When the (11-20) surface of Hf6NO in R-3 (11.0 Å film) is calculated with r²SCAN+D3(BJ) (remark: doubtful: it includes the strain energy of another functional's geometry), the surface energy γ is 2.95 J m-2. When a (110)-oriented RhCoZnAl surface in F-43m (8.2 Å slab) is calculated with DFT (PBEsol), the workfunction is 4.81 eV. We ran DFT (r2SCAN) on a (101)-oriented Cu2ZnBr4 surface in I-42m (5.0 Å slab) and found that its surface energy γ is 0.12 J m-2. When a vanadium-on-Si substitution in Cu2HgSiS2Se2 in C2 (substitution level 1/4) is calculated with mTASK, the cell spin magnetic moment is 1 Bohr magnetons and the largest local spin magnetic moment μ_spin is 1.897 Bohr magnetons. We ran DFT (PBEsol) on a (100)-oriented Cs2AuMnBr6 surface in I4/mmm (11.6 Å slab) and found that its largest local spin magnetic moment μ_spin is 3.726 Bohr magnetons. When the (100) surface of Ag2SnS2Te in Cmc21 (18.4 Å film) is calculated with DFT (PBEsol), the electron affinity (EA) is 4.44 eV. When a B-on-C substitution (4-fold site) in Ca3C3Cl2 in Cmcm (16.7% B doping) is calculated with hybrid DFT (HSE06), the computed max. energy gap near EF is 1.222 eV and the computed E_LUMO − E_HOMO is 0.000 eV. When a film with its surfaces parallel to the (11-20) planes of ZrAuGa (ca. 9 Å thick, outermost gold exchanged for zinc) is calculated with SOGGA, the density of states N(E) averaged over approximately EF ± 0.2 eV is 0.802 states/eV per atom. When a (101)-oriented CrRu5Si4 surface in P4/mmm (8.5 Å slab) is calculated with MS0 (remark: not the ground state; doubtful), the density of states N(E) averaged over approximately EF ± 0.2 eV is 0.486 states/eV per atom, the spin polarisation in the vicinity of the Fermi level is 13.72 % and the largest local spin magnetic moment μ_spin is 2.953 Bohr magnetons. We ran DFT (r2SCAN) on Ni4Au2CuAg2 in C2/m and found that its density of states N(E) averaged over approximately EF ± 0.4 eV is 0.945 states/eV per atom, its spin polarisation in the vicinity of the Fermi level is -59.40 %, its largest local spin magnetic moment μ_spin is 0.512 Bohr magnetons and its mixing energy relative to Ni4Au2Ag3 and Ni4Au2Cu3 in the C2/m structure is -4.190 meV atom⁻¹. We ran rVV10 on a neutral As antisite on the Ge site (site 3 of 3) in La2Pd4Ge3As in P4mm (relative to the pure elements, supercell of 30 atoms) (remark: doubtful: it includes the strain energy of another functional's geometry) and found that its ΔEf is -0.04 eV. We ran DFT (PBEsol) on Ti2V3Fe in R-3m and found that its E_form is -0.18 eV/atom.